Calculated properties

the gas-phase ligand exchange NbH3Cp2 + AlCl3 → NbH3CpCl + AlCpCl2 was studied in PBE0-D3(BJ)//ωB97X-D3(BJ) (remark: not checked against measurements), where its singlet TS enthalpy at 298 K with respect to the isolated reactants (step 2 of 2) equals 44.8 kJ/mol.
the gas-phase protolysis Ru(CH2CHCH2)2(cod) + HI → Ru(CH2CHCH2)(cod)I + CH3CHCH2 (cod: 1,5-cyclooctadiene) was studied in ωB97M-V//ωB97X-D3(BJ) (remark: this method missed its lab check on activation energies), where its singlet TS enthalpy at 298 K with respect to the isolated reactants (step 1 of 2) equals 41.1 kJ/mol.
Within PW6B95-D3(BJ)//ωB97X-D3(BJ), the reaction of Rh(NH$_2$)$_2$Cl with NH$_3$ to form Rh(NH$_2$)$_3$ and HCl in the gas phase (remark: the same calculation in ωB97M-V missed its lab check on activation energies; DFT didn't confirm the whole path; the saddle lies below the separated products; part of the path wasn't followed, so the barrier may be higher) is found to have a H(TS) − ΣH(isolated reactants) at 298 K for the singlet path of 49.2 kJ/mol.
the ligand redistribution RhCl3(g) + Ga(CH3)3(g) → Rh(CH3)Cl2(g) + Ga(CH3)2Cl(g) was studied in ωB97M-V//ωB97X-D3(BJ) (remark: not checked against measurements; a ground state's spin is unsure), where its singlet TS enthalpy at 298 K with respect to the isolated reactants (step 2 of 2) equals -113.6 kJ/mol.
Within r²SCAN-D4//ωB97X-D3(BJ), the metathesis reaction RhCl3(g) + SiH3N(CH3)2(g) → Rh(N(CH3)2)Cl2(g) + SiH3Cl(g) (remark: not checked against measurements; the saddle lies below the separated products; a ground state's spin is unsure; part of the path wasn't followed, so the barrier may be higher) is found to have a H(TS) − ΣH(isolated reactants) at 298 K for the singlet path of -119.8 kJ/mol.
the gas-phase ligand exchange Zr(N(CH$_3$)$_2$)4 + SiH$_2$Cl$_2$ → Zr(N(CH$_3$)$_2$)3Cl + SiH$_2$ClN(CH$_3$)$_2$ was studied in PW6B95-D3(BJ)//ωB97X-D3(BJ) (remark: not checked against measurements), where its singlet TS enthalpy at 298 K with respect to the isolated reactants (step 2 of 2) equals -51.2 kJ/mol.
Within ωB97M-V//ωB97X-D3(BJ), the gas-phase ligand exchange CoCp2 + Al(CH3)3 → Co(CH3)Cp + Al(CH3)2Cp (remark: not checked against measurements; spin-contaminated) is found to have a transition-state enthalpy at 298 K relative to the separated reactants, doublet path, step 1 of 2 of 63.9 kJ/mol.
Within ωB97M-V//ωB97X-D3(BJ), the gas-phase ligand exchange Ni(Me-amd)2 + SiH2Cl2 → Ni(Me-amd)Cl + SiH2ClN(C(CH3)(NCH3))(CH3) (Me-amd: N,N'-dimethylacetamidinate) (remark: not checked against measurements) is found to have an enthalpy of the activated complex at 298 K relative to the separated-reactant asymptote (triplet route, elementary step 2 of 2) of -18.9 kJ/mol.
the gas-phase ligand exchange TaI5 + BCl3 → TaClI4 + BCl2I was studied in r²SCAN-D4//ωB97X-D3(BJ) (remark: not checked against measurements), where its singlet TS enthalpy at 298 K with respect to the isolated reactants (step 1 of 2) equals 11.8 kJ/mol.
the gas-phase ligand-exchange reaction Mo(N(CH$_3$)$_2$)4 + AlH$_3$ → MoH(N(CH$_3$)$_2$)3 + AlH$_2$(N(CH$_3$)$_2$) was studied in PW6B95-D3(BJ)//ωB97X-D3(BJ) (remark: not checked against measurements), where its singlet TS enthalpy at 298 K with respect to the isolated reactants (step 1 of 2) equals -20.6 kJ/mol.
Within r²SCAN-D4//ωB97X-D3(BJ), the gas-phase exchange Mo(CH2CHCH2)Cp(CO)2 + TiCl$_4$ = MoCpCl(CO)2 + Ti(CH$_2$CHCH$_2$)Cl$_3$ (remark: not checked against measurements) is found to have a singlet TS enthalpy at 298 K with respect to the isolated reactants (step 1 of 2) of 131.8 kJ/mol.
the reaction of GeCl(NH$_2$)$_3$ with NH$_3$ to form Ge(NH$_2$)$_4$ and HCl in the gas phase was studied in CCSD(T)//ωB97X-D3(BJ) (remark: the same calculation in ωB97M-V missed its lab check on activation energies; its basis overbinds saddles with such heavy atoms, so the barrier is probably too low), where its singlet TS enthalpy at 298 K with respect to the isolated reactants (step 1 of 2) equals 21.7 kJ/mol.